Calculated properties

At the r2SCAN level, nitrogen at the oxygen position (NO) in AlC2KO6 (space group #148) (dopant: N, 4.17%) shows a net spin magnetization integrated over the cell of 1 μ_B and a largest atomic spin magnetic moment of 0.460 μ_B. At the PBEsol+SOC level, Al substituting for Cd in MgCdI4 (space group R-3m) (1 in 4) (remark: doubtful: the moment doesn't fit the electron count, so bands are partly filled on this k-mesh) shows a net spin magnetization integrated over the cell of 0.777 μ_B, a largest atomic spin magnetic moment of 0.171 μ_B and a largest orbital moment magnitude on any atom of 0.004 μ_B. At the LDA level, a neutral Cl-on-Tl antisite in TlO3Cl (space group R3m) (35-atom cell) (remark: doubtful: the moment doesn't fit the electron count, so bands are partly filled on this k-mesh) shows a net spin magnetization integrated over the cell of 1.815 μ_B and a largest atomic spin magnetic moment of 0.651 μ_B. At the r2SCAN level, tellurium at the molybdenum position (TeMo) in wolframite-type nickel(II) molybdate (1/4 substitution) (remark: not the ground state) shows a net spin magnetization integrated over the cell of 8 μ_B and a largest atomic spin magnetic moment of 1.665 μ_B. According to PBEsol, the neutral nickel vacancy (VNi) in uranium nickel oxide UNiO4 (space group #74) (periodic cell with 24 atoms) has a net spin magnetization integrated over the cell of 3.999 μ_B and a largest atomic spin magnetic moment of 1.044 μ_B. At the r2SCAN+D3(BJ) level, a neutral H vacancy in Ca2AsH (space group Cmcm) (32-atom cell) shows a net spin magnetization integrated over the cell of 1 μ_B and a largest atomic spin magnetic moment of 0.040 μ_B. According to SCAN, chromium at the copper position (CrCu) (site 1 of 2) in monoclinic Cu2S3Si (dopant: Cr, 25%) has a net spin magnetization integrated over the cell of 5 μ_B and a largest atomic spin magnetic moment of 4.142 μ_B. At the PBEsol level, the neutral phosphorus vacancy (VP) (site 2 of 2) in β-KP2SbSe6 (periodic cell with 40 atoms) shows a net spin magnetization integrated over the cell of 1 μ_B and a largest atomic spin magnetic moment of 0.344 μ_B. At the r2SCAN level, Ni substituting for B in Mg3BN3 (space group P4/mmm) (1 in 4) shows a net spin magnetization integrated over the cell of 1 μ_B and a largest atomic spin magnetic moment of 1.143 μ_B. According to PBEsol, tungsten at the tantalum position (WTa) in O4SbTa (space group #52) (1/8 substitution) (remark: doubtful: the moment doesn't fit the electron count, so bands are partly filled on this k-mesh) has a net spin magnetization integrated over the cell of 0.556 μ_B and a largest atomic spin magnetic moment of 0.212 μ_B. At the r2SCAN+D3(BJ)-ATM level, a neutral Sr interstitial in NaSrVF6 (space group P312) (27-atom cell) shows a net spin magnetization integrated over the cell of 8 μ_B and a largest atomic spin magnetic moment of 2.202 μ_B. According to r2SCAN+rVV10, silver at the molybdenum position (AgMo) in ε-molybdic oxide (1/8 substitution) has a net spin magnetization integrated over the cell of 3 μ_B and a largest atomic spin magnetic moment of 1.745 μ_B. At the PBEsol level, Zn substituting for V in MgV2O6 (space group C2/m) (1 in 6) (remark: doubtful: the run may have ended in a false, metastable or unconverged electronic or spin state) shows a net spin magnetization integrated over the cell of 3 μ_B and a largest atomic spin magnetic moment of 1.206 μ_B. At the r2SCAN+rVV10 level, carbon at the nitrogen position (CN) (site 5 of 6) in scandium indium gallium nitride ScIn4GaN6 (space group #8) (1/18 substitution) shows a net spin magnetization integrated over the cell of 1 μ_B and a largest atomic spin magnetic moment of 0.542 μ_B. At the SCAN+rVV10 level, nitrogen at the oxygen position (NO) in potassium scandium oxide KScO2 (space group #194) (1/16 substitution) shows a net spin magnetization integrated over the cell of 1.002 μ_B and a largest atomic spin magnetic moment of 0.541 μ_B. According to r2SCAN, the neutral potassium vacancy (VK) in potassium hafnium oxide KHfO3 (space group #12) (periodic cell with 40 atoms) has a net spin magnetization integrated over the cell of 1 μ_B and a largest atomic spin magnetic moment of 0.180 μ_B. At the PBEsol+D3(BJ) level, cadmium at the lithium position (CdLi) in dilithium oxide (Li2O) (space group #225) (dopant: Cd, 6.25%) (remark: doubtful: the moment doesn't fit the electron count, so bands are partly filled on this k-mesh) shows a net spin magnetization integrated over the cell of 0.532 μ_B and a largest atomic spin magnetic moment of 0.062 μ_B. According to r2SCAN+rVV10, tellurium at the nickel position (TeNi) in dinickel orthosilicate spinel (1/8 substitution) has a net spin magnetization integrated over the cell of 14 μ_B and a largest atomic spin magnetic moment of 1.686 μ_B. According to PBE0-1/3, manganese at the indium position (MnIn) in zinc-blende indium monoarsenide (dopant: Mn, 6.25%) (remark: doubtful: the k-mesh, or the interpolation on it, may be too coarse) has a net spin magnetization integrated over the cell of 2 μ_B and a largest atomic spin magnetic moment of 4.299 μ_B. At the LDA level, sulfur at the nitrogen position (SN) (site 2 of 2) in AlN3Ti4 MAX phase (dopant: S, 16.7%) (remark: doubtful) shows a net spin magnetization integrated over the cell of 0.000 μ_B and a largest atomic spin magnetic moment of 0.000 μ_B. At the AM05 level, the neutral gallium vacancy (VGa) in bismuth gallium oxide BiGaO3 (space group #14) (periodic cell with 40 atoms) shows a net spin magnetization integrated over the cell of 1 μ_B and a largest atomic spin magnetic moment of 0.161 μ_B. At the PBEsol level, the neutral arsenic vacancy (VAs) in zinc-blende aluminium arsenide (periodic cell with 54 atoms) (remark: doubtful: the moment doesn't fit the electron count, so bands are partly filled on this k-mesh) shows a net spin magnetization integrated over the cell of 0.750 μ_B and a largest atomic spin magnetic moment of 0.036 μ_B. At the r2SCAN+D4 level, the neutral hydrogen vacancy (VH) in HInO2 (space group #198) (periodic cell with 64 atoms) shows a net spin magnetization integrated over the cell of 1 μ_B and a largest atomic spin magnetic moment of 0.553 μ_B. At the PBEsol level, molybdenum at the gallium position (MoGa) (site 2 of 2) in calcium gallium oxide CaGa4O7 (space group #15) (1/16 substitution) (remark: doubtful: the moment doesn't fit the electron count, so bands are partly filled on this k-mesh) shows a net spin magnetization integrated over the cell of 1.963 μ_B and a largest atomic spin magnetic moment of 0.959 μ_B.